First-principles data

At the optB88-vdW level, a neutral aluminum-on-gallium antisite (Al(Ga)) (site 1 of 5) in InGa5Al2P8 in No. 6 (32-atom cell, from the pure elements) (remark: doubtful: it includes the strain energy of another functional's geometry) shows a ΔE_f of -0.78 eV.
According to SevenNet-l3i5 (machine-learned potential), a neutral fluorine self-interstitial (F(i)) in CsSnGaF6 in No. 1 (27-atom cell, from the pure elements) has a ΔE_f of -2.17 eV.
At the DFT (LDA) level, a neutral B interstitial in Zn2Al3 in P-3m1 (35-atom cell, Al-rich) (remark: doubtful: it includes the strain energy of another functional's geometry) shows a ΔE_f of 0.37 eV.
At the r2SCAN+SOC level, a neutral hafnium vacancy (V(Hf)) (site 2 of 2) in Hf4InTe8 in No. 166 (26-atom cell, from the pure elements) (remark: doubtful: it includes the strain energy of another functional's geometry) shows a ΔE_f of 3.83 eV.
According to N12, a neutral scandium vacancy (V(Sc)) (site 1 of 2) in Sc2GeSe4 in No. 160 (28-atom cell, from the pure elements) (remark: doubtful: it includes the strain energy of another functional's geometry) has a ΔE_f of 5.11 eV.
According to GAM, a neutral germanium vacancy (V(Ge)) (site 8 of 8) in Sn3Ge8Si in No. 8 (36-atom cell, from the pure elements) (remark: doubtful: it includes the strain energy of another functional's geometry) has a ΔE_f of 0.60 eV.
At the hybrid DFT (HSE06) level, a neutral carbon-on-nitrogen antisite (C(N)) (site 3 of 3) in Hf4Zr2CN5 in No. 12 (36-atom cell, from the pure elements) (remark: doubtful: it includes the strain energy of another functional's geometry) shows a ΔE_f of 1.12 eV.
According to MACE-MPA-0 (machine-learned potential), a neutral Au-on-Ag antisite (site 3 of 3) in Au4Ag3Bi in Pmma (32-atom cell, from the pure elements) (remark: doubtful: the cell, or its vacuum, may be too small for this result) has a ΔE_f of -0.01 eV.
At the rVV10 level, a neutral sulfur vacancy (V(S)) (site 5 of 8) in Hf2ZrNbS8 in No. 6 (24-atom cell, from the pure elements) shows a ΔE_f of 3.63 eV.
At the r2SCAN+rVV10 level, a neutral tellurium-on-palladium antisite (Te(Pd)) (site 3 of 5) in CrPd14Te in No. 123 (32-atom cell, from the pure elements) shows a ΔE_f of -1.22 eV.
At the DFT (r2SCAN) level, a neutral phosphorus-on-antimony antisite (P(Sb)) (site 1 of 2) in In7P5Sb2 in No. 1 (28-atom cell, from the pure elements) shows a ΔE_f of -0.32 eV.
At the HSE06+D3(BJ) level, a neutral tungsten vacancy (V(W)) (next to 2 S and 4 Se) in Nb2W2S3Se5 in No. 6 (24-atom cell, from the pure elements) (remark: doubtful: it includes the strain energy of another functional's geometry) shows a ΔE_f of 4.38 eV.
At the HSE06+D3(BJ) level, a neutral S vacancy (site 2 of 4) in AuAsS4 in P-1 (36-atom cell, from the pure elements) (remark: doubtful: it includes the strain energy of another functional's geometry) shows a ΔE_f of 1.46 eV.
At the DFT (PBEsol) level, a neutral zirconium self-interstitial (Zr(i)) in ZrPS in No. 12 (30-atom cell, from the pure elements) shows a ΔE_f of 1.19 eV.
According to hybrid DFT (HSE06), a neutral copper vacancy (V(Cu)) in CuGaCl2I2 in No. 1 (36-atom cell, from the pure elements) (remark: doubtful: it includes the strain energy of another functional's geometry) has a ΔE_f of 1.58 eV.
According to DFT (PBEsol), a neutral silicon-on-tin antisite (Si(Sn)) in ordered Si0.5Ge0.25Sn0.25 in No. 24 (32-atom cell, from the pure elements) has a ΔE_f of -0.17 eV.
According to DFT (PBEsol), a neutral Y-on-Mg antisite in MgY2Pd3Al4 in P-4m2 (40-atom cell, from the pure elements) has a ΔE_f of 0.22 eV.
At the TM level, a neutral phosphorus vacancy (V(P)) in CsKCd2P2 in No. 164 (24-atom cell, from the pure elements) (remark: doubtful: it includes the strain energy of another functional's geometry) shows a ΔE_f of 2.34 eV.
At the DFT (LDA) level, a neutral cobalt-on-zirconium antisite (Co(Zr)) in Zr2CoNi3Si4 in No. 115 (40-atom cell, from the pure elements) (remark: doubtful: it includes the strain energy of another functional's geometry) shows a ΔE_f of 4.26 eV.
According to MACE-MPA-0 (machine-learned potential), a neutral palladium self-interstitial (Pd(i)) in BaPdBiSb in No. 11 (32-atom cell, from the pure elements) has a ΔE_f of -0.27 eV.
At the DFT (PBEsol) level, a neutral aluminum-on-nickel antisite (Al(Ni)) in Ni2Cu3Al3 in No. 189 (24-atom cell, from the pure elements) shows a ΔE_f of 1.63 eV.
At the optPBE-vdW level, a neutral Mo-on-Ga antisite in MoCoGa in I4mm (27-atom cell, from the pure elements) (remark: doubtful: it includes the strain energy of another functional's geometry) shows a ΔE_f of 1.21 eV.
At the DFT (PBEsol) level, a neutral W-on-Cr antisite in WCr4 in I4/m (25-atom cell, W-rich) shows a ΔE_f of 0.41 eV.
At the hybrid DFT (HSE06) level, a neutral indium-on-nickel antisite (In(Ni)) in LiZrNiIn in No. 216 (32-atom cell, from the pure elements) (remark: doubtful: it includes the strain energy of another functional's geometry) shows a ΔE_f of 2.69 eV.